When Fe_Si in 4H-silicon carbide (4H polytype, charge -1, spin 5/2, on the hexagonal site of Si, about C3v symmetry, nucleus: C with 4 Si at 1.87 to 1.89 Å, 4.77 Å from the atom with the most spin, mean of 6 alike) is calculated with PBEsol on HSE06 geometries, the A_iso(¹³C) is 2.29 MHz, the axial component b of the carbon-13 hyperfine tensor (A∥ = a + 2b) is 0.56 MHz and the integrated spin magnetization in the atom's Voronoi volume is 0.020 electrons. We ran DD-PBE0 on HSE06 geometries on Cl_C in diamond (carbon) (charge +1, spin 1, about C2v symmetry, nucleus: C with 3 C at 1.48 Å and 1 Cl at 2.03 Å, with the most spin, mean of 2 alike) and found that its A_iso(¹³C) is 57.3 MHz, its axial component b of the carbon-13 hyperfine tensor (A∥ = a + 2b) is 38.0 MHz and its integrated spin magnetization in the atom's Voronoi volume is 0.600 electrons. We ran HSE06 on the As_Si–C_Si complex in α-quartz silica (P3_221) (charge 0, spin 1/2, about C1 symmetry, nucleus: C with 4 O at 1.38 to 1.40 Å, part of the defect, 2.95 Å from the atom with the most spin) (remark: this charge is never the stable one) and found that its A_iso(¹³C) is -11.1 MHz, its axial component b of the carbon-13 hyperfine tensor (A∥ = a + 2b) is 1.94 MHz, its integrated spin magnetization in the atom's Voronoi volume is -0.001 electrons, its site-projected net spin of s character (PAW sphere) is -0.002 electrons and its PAW-sphere p spin population of the atom is -0.003 electrons. We ran PBEsol on HSE06 geometries on the C_Si–V_Si complex in β-silicon nitride (charge 0, spin 1, about C1 symmetry, nucleus: C with 3 N at 1.28 to 1.43 Å, part of the defect, 3.46 Å from the atom with the most spin) (remark: the ground state is unsure) and found that its A_iso(¹³C) is -1.18 MHz, its axial component b of the carbon-13 hyperfine tensor (A∥ = a + 2b) is 0.23 MHz and its integrated spin magnetization in the atom's Voronoi volume is 0.002 electrons.